Computed values

transition-state theory on optB88-vdW//r²SCAN+rVV10 run on amorphous HfO2 with 6.7 OH per 100 Å² of surface, ZrCl4 adsorbed on a full inhibitor layer of aniline (bound by aniline + OH* → C6H6N* + H2O; 4.2 per nm²), 1.19 nm² supercell (remark: not checked against measurements; one patch of a glass that a learned potential made; with estimated vibrations) finished: Arrhenius E_des for intact molecular desorption at 250 °C = 0.70 eV, lg(k_des/s⁻¹), molecular desorption, T = 150 °C = 10.5, lg(k_des/s⁻¹), molecular desorption, T = 250 °C = 12.1